crystal & symmetry & theory & energy of formation [eV per atom] & experiment \\
\hline
Ru$_{3}$Al$_{2}$Ge$_{4}$ & Cmcm, #63 & r2SCAN & -0.33 & - \\
wurtzite-stannite Cu$_{2}$HgSiS$_{4}$ & - & HSE06 & -0.53 & - \\
Ho$_{2}$Cu$_{2}$Sn & Cmmm, #65 & r2SCAN & -0.52 & - \\
monoclinic manganese tungstate & P2/c & r2SCAN & -2.30 & formation enthalpy -1305 kJ/mol (monoclinic, 298 K) \\
Mn$_{3}$GeO$_{6}$ & R3, #146 & r2SCAN+U & -1.99 & - \\
ScBr$_{2}$Cl & C2/m, #12 & r2SCAN+rVV10 & -2.13 & - \\
Ba$_{4}$SnS$_{5}$ & R$\bar{3}$m, #166 & r2SCAN+rVV10 & -2.02 & - \\
Ba$_{3}$MoN$_{4}$ & Pbca, #61 & r2SCAN & -1.08 & - \\
Tm$_{2}$IrGa$_{3}$ & P6$_{3}$/mmc, #194 & r2SCAN & -0.88 & - \\
cubic SrVO$_{3}$ & Pm$\bar{3}$m, #221 & r2SCAN & -3.04 & - \\
Ag$_{2}$MnF$_{6}$ & P$\bar{3}$, #147 & r2SCAN+U & -2.01 & - \\
Na3OCl & Pm-3m & r2SCAN & -1.65 & - \\
ZrMoN$_{2}$ & P6$_{3}$/mmc, #194 & r2SCAN & -0.94 & - \\
Ba$_{3}$Ta$_{5}$O$_{15}$ & P4/mbm, #127 & r2SCANh & -3.27 & - \\
NaMn$_{16}$O$_{32}$ & Pm, #6 & r2SCAN+U & -1.86 & - \\
ScNi$_{4}$Sn & F$\bar{4}$3m, #216 & r2SCAN & -0.38 & - \\